TaP (P-6m2), (10-10) surface
functional: DFT-r2SCAN
surface energy: 2.72 J/m²